First-principles data

ordered Mg<sub>0.25</sub>Cd<sub>0.25</sub>Zn<sub>0.5</sub>S in R3m
functional: vdW-DF-cx
direction-averaged hole mass m<sub>h</sub> (harmonic mean): 0.531 m₀

cubic SrTiO<sub>3</sub> in Pm-3m
functional: DFT (LDA)
low-frequency dielectric constant: 602.8
measured: static permittivity 300 (microwave)

2H-Ag, (0001) surface, 7.0 Å thick
functional: MACE-MPA-0 (machine-learned potential)
γ<sub>surf</sub>: 0.69 J/m2
measured: Ag (Fm-3m): mean surface energy 1.14 J/m² (crystal-vapor)

NbSiC<sub>2</sub> in P6<sub>3</sub>mc
functional: BLYP
average DOS within approximately ±0.4 eV of the Fermi level: 0.419 states/eV per atom

MoTi in Pm-3m, (110) surface, 4.4 Å film
functional: DFT-PBEsol
average nearest-neighbor distance: 2.555 Å
film thickness measured between the outermost atomic centers: 2.121 Å
shortest interatomic distance: 2.555 Å

TiBrCl in P4/nmm, (1 0 0) surface, 11.5 Å thick
functional: DFT-PBEsol
magnetic moment per atom: 0.67 μ_B/atom

B<sub>2</sub>NAs in C2/m, (0 1 0) surface, 4.0 Å thick
functional: DFT-PBEsol
average nearest-neighbor distance: 1.541 Å
film thickness measured between the outermost atomic centers: 2.767 Å
shortest interatomic distance: 1.337 Å

Al2Cu in P-3m1, (10-10) surface, 12.3 Å film
functional: DFT-PBEsol
electron work function: 4.14 eV

ordered Ge<sub>0.5</sub>Si<sub>0.5</sub>CrTe<sub>3</sub> in R3
functional: DFT (r2SCAN)
conduction-band effective mass: 0.76 m₀

ordered Zr<sub>0.5</sub>Ti<sub>0.5</sub> in C2/m
functional: EAM (force field)
V/N: 20.2 Å3/atom

lithium silver telluride (LiAgTe) in F-43m, (1 1 0) surface, 4.6 Å thick
functional: PBE+D3(BJ)
ionization potential (IP): 4.42 eV

Ni in Fm-3m, (111) surface, 8.0 Å film
functional: PET-OMat-S (machine-learned potential)
γ<sub>surf</sub>: 2.05 J/m2
measured: Ni (Fm-3m): mean surface energy 2.28 J/m²

B2 ZrRu, neutral Zr<sub>Ru</sub>, zirconium-rich, 32 atoms/cell
functional: DFT-PBEsol
ΔE<sub>f</sub>: 0.98 eV

ThOs2B2 in Fddd, Zr substituting for Th, 1 in 6
functional: DFT (r2SCAN)
substitution energy: 1.21 eV

trigonal HfMoSe3Te in P3m1, neutral Mo vacancy, 24-atom supercell, referenced to the pure elements
functional: rev-vdW-DF2
ΔE<sub>f</sub>: 4.76 eV

ScInN2 in R-3m, (11-20) surface, 11.5 Å film
functional: r2SCAN+D3(BJ)
γ<sub>surf</sub>: 2.62 J/m2

Ta-Ni-Al compound TaNiAl<sub>2</sub> in I-4m2, (1 0 0) surface, 3.8 Å thick
functional: revPBE
remark: doubtful: it includes the strain energy of another functional's geometry
γ<sub>surf</sub>: 1.78 J/m2

Cd<sub>3</sub>Se<sub>2</sub>Te in Cmc2<sub>1</sub>, (1 1 0) surface, 8.7 Å thick
functional: PET-OMAD-S (machine-learned potential)
γ<sub>surf</sub>: 0.26 J/m2

Ta-Fe compound TaFe in Pm-3m
functional: RPBE
average DOS within approximately ±0.4 eV of the Fermi level: 0.812 states/eV per atom
spin polarisation near the Fermi level: 56.33 %
maximum site-projected spin moment: 1.267 μB
enthalpy of mixing ΔH<sub>mix</sub> with respect to pure Im-3m tantalum and Im-3m iron: -156.7 meV per atom

Li<sub>16</sub>Nb<sub>2</sub>N<sub>8</sub>O in R-3, neutral V<sub>Li</sub> (next to 6 Li, 3 N and 1 O), supercell size: 27 atoms, reference: pure elements
functional: DFT-PBE
ΔE<sub>f</sub>: 2.57 eV

hexagonal La<sub>2</sub>O<sub>3</sub> in P-3m1, (0001) surface, 6.2 Å thick
functional: revPBE
remark: doubtful: it includes the strain energy of another functional's geometry
γ<sub>surf</sub>: 0.49 J/m2

ordered BeTe<sub>0.75</sub>Se<sub>0.25</sub> in P-43m, Bi<sub>Te</sub>, sublattice concentration 1/12
functional: DFT-PBEsol
calculated largest spacing between adjacent energy levels near the Fermi level: 1.231 eV
calculated ε(lowest unoccupied) − ε(highest occupied): 0.000 eV

ordered CuIn<sub>0.25</sub>Ga<sub>0.75</sub>O<sub>2</sub> in P2/m
functional: DFT (r2SCAN)
a: 5.305 Å
unit-cell edge length b: 3.044 Å
c-axis length: 11.47 Å
conventional unit cell angle β: 90.26 deg

WMoGeSi3 in Amm2
functional: DFT (LDA)
average DOS within approximately ±0.2 eV of the Fermi level: 0.105 states/eV per atom